Calculated properties

LDA predicts that a neutral As-on-S antisite defect (site 4 of 4) in aktashite (Cu<sub>6</sub>Hg<sub>3</sub>As<sub>4</sub>S<sub>12</sub>) (supercell size: 25 atoms, reference: pure elements) (remark: doubtful: it includes the strain energy of another functional's geometry) has a ΔE<sub>f</sub> of 1.04 eV. LDA predicts that a L10 NiFe(101) slab (space group P4/mmm) (6.2 Å thick) has a net spin moment of 1.75 μB/atom.